In substituting for Ti in amorphous Ru50Ti50, averaged over the different sites / r²SCAN (remark: not checked against measurements; a learned potential made the glass; only 1 site gave a value; sites were chosen for an easy hop of the host's atom) / dopant–vacancy pair binding energy, adjacent Ti vacancy, positive if attractive 0.04 eV / vacancy-mediated migration barrier into an adjacent Ti vacancy 1.16 eV
Cu substituting for Ti in amorphous TiN, averaged over the different sites / r²SCAN (remark: not checked against measurements; a learned potential made the glass; only 2 sites gave a value; sites were chosen for an easy hop of the host's atom) / dopant–vacancy pair binding energy, adjacent Ti vacancy, positive if attractive -0.01 eV
Y substituting for Ti in amorphous Ti35Al15N50, averaged over the different sites / r²SCAN (remark: not checked against measurements; a learned potential made the glass; only 1 site gave a value; sites were chosen for an easy hop of the host's atom) / dopant–vacancy pair binding energy, adjacent Ti vacancy, positive if attractive 0.98 eV
Si on Ti's site in amorphous TiSi, mean over sites / PBEsol on r2SCAN geometries (remark: not checked against measurements; a learned potential made the glass; some hops differ from the host atom's; only 2 sites gave a value; sites were chosen for an easy hop of the host's atom) / dopant–vacancy pair binding energy, adjacent Ti vacancy, positive if attractive -0.31 eV / activation energy of the vacancy hop relative to that of Ti itself (difference in barriers minus vacancy binding) -0.40 eV